Calculated properties

calcium lanthanum molybdenum oxide (CaLa2MoO6) [P21/c], (10-1) slab, outermost layer O, subsurface O and O; r²SCAN+U; mean in-plane tensile surface stress 0.7 N/m
C12H6Br2Cu2FeN8 [C2/c], (100) slab, outermost layer Cu, subsurface C; r²SCAN+rVV10; mean in-plane tensile surface stress -0.2 N/m
intermetallic IrIn3 [Pnma], (011) slab, outermost layer In, subsurface In and Ir; r2SCAN; mean in-plane tensile surface stress 1.1 N/m
C38-type manganese aluminum germanide, (100) slab, outermost layer MnAlGe, subsurface MnAlGe; r2SCAN; mean in-plane tensile surface stress 0.9 N/m
Ba4GeSiS8 [Pmc21], (010) surface, ending in Ba over 2 S; r²SCAN+rVV10; mean in-plane tensile surface stress 0.2 N/m
FeB-type PtNd, (210) slab, outermost layer Pt, subsurface Nd; r2SCAN; mean in-plane tensile surface stress 1.2 N/m
magnesium chromate(VI) (MgCrO4) [C2/m], (110) slab, outermost layer O, subsurface O and Mg; r2SCAN; mean in-plane tensile surface stress 1.3 N/m
gallium aluminum oxide (GaAlO2) [R-3m], (0001) slab, outermost layer half a layer of Ga, subsurface O; r2SCAN; mean in-plane tensile surface stress -0.6 N/m
Al6Sr13Si8O [C2/m], (010) slab, outermost layer Al6Sr13Si8O, subsurface Al6Sr13Si8O; r2SCAN; mean in-plane tensile surface stress 0.5 N/m
silver ruthenium oxide (AgRuO4) [I41/a], (103) slab, outermost layer AgO, subsurface O; r2SCAN; mean in-plane tensile surface stress 0.3 N/m
B2 YMg [Pm-3m], (111) surface, ending in half a plane of Mg over Y; r2SCAN; mean in-plane tensile surface stress 0.8 N/m
niobium palladium silicide (NbPdSi) [Pnma], (100) slab, outermost layer Nb, subsurface Pd; r2SCAN; mean in-plane tensile surface stress -1.2 N/m
bismuth indium sulfide (BiInS3) [Pnma], (001) slab, outermost layer S, subsurface Bi; r²SCAN+rVV10; mean in-plane tensile surface stress 0.2 N/m
intermetallic PrMgPt [P-62m], (10-10) slab, outermost layer Pr, subsurface Pt; r2SCAN; mean in-plane tensile surface stress 0.4 N/m
V2P5O16 [P2/c], (010) surface, ending in 2 O over 2 O; r2SCAN; mean in-plane tensile surface stress 1.3 N/m
intermetallic YbPdPb [P-62m], (10-10) slab, outermost layer half a layer of YbPdPb, subsurface Pb; r2SCAN; mean in-plane tensile surface stress 0.7 N/m
intermetallic CaNiSn2 [Cmcm], (001) slab, outermost layer Sn, subsurface CaNi; r2SCAN; mean in-plane tensile surface stress 1.8 N/m
Ti3SiO [Cmcm], (130) slab, outermost layer Si, subsurface Ti; r2SCAN; mean in-plane tensile surface stress 2.4 N/m
NdPtGa [Pnma], (001) surface, ending in Ga over Pt; r2SCAN; mean in-plane tensile surface stress 0.8 N/m
scandium sulfide (Sc3S4) [C2/m], (100) slab, outermost layer half a layer of Sc, subsurface 2 S; r2SCAN; mean in-plane tensile surface stress -0.4 N/m
intermetallic MnFeAl2 [I4/mmm], (101) slab, outermost layer half a layer of Mn, subsurface Al; r2SCAN; mean in-plane tensile surface stress 2.5 N/m
sodium gadolinium selenide (NaGdSe2) [R-3m], (0001) slab, outermost layer half a layer of Na, subsurface Se; r²SCAN+rVV10; mean in-plane tensile surface stress -0.4 N/m
barium silicide (Ba4Si23) [Pm-3n], (110) slab, outermost layer half a layer of BaSi, subsurface Si; r2SCAN; mean in-plane tensile surface stress 1.7 N/m
iron rhodium selenide (FeRh2Se4) [C2/m], (20-1) slab, outermost layer Se, subsurface Rh, Se and Fe; r2SCAN; mean in-plane tensile surface stress 0.7 N/m